rev-vdW-DF2 run on hexagonal NbMoTe4 [P-6m2, #187], Te-site Sb (next to 3 Mo), 6.25% Sb doping, +2.4% biaxial strain in the (0001) plane finished: lattice parameter a = 3.690 Å, c lattice constant = 13.62 Å, average distance from the dopant site to its 3 nearest neighbors = 2.772 Å, ΔV/V (per-atom volumes) = -0.502 %
PBE+D3(BJ) run on Mo3ReS6Se2 [Cm], Cl substituting for S (site 1 of 6), 16.7% Cl finished: density of states within about 0.4 eV of the Fermi energy = 0.197 states/eV per atom
r2SCAN+rVV10 run on C [R-3m], sheet, 3 layers finished: cleavage energy = 0.37 J/m^2
SevenNet-0+D3(BJ) (machine-learned potential) run on trigonal MgZn5O6 [P3m1, #156], neutral missing Zn atom (site 3 of 5), 36-atom supercell, elemental reference states finished: E_f = 5.47 eV
CHGNet 0.3.0 (machine-learned potential) run on tetragonal VNbO4 [P-421m, #113], (100) facet, 9.4 Å slab finished: E_surf = 0.64 J/m^2
BLYP+D3 run on La2GeBr2 [R-3m], sheet, 3 layers finished: VBM depth below vacuum = 4.41 eV
DFT (PBEsol) run on HfWO4, (010)-cut slab, ~10 Å thick ({110} of the parent tetragonal lattice), outermost O replaced by Se finished: computed band gap E_g = 0.00 eV
DFT (LDA) run on monoclinic InGaAl2O6 [Cm, #8] finished: volume per atom = 10.1 A^3/atom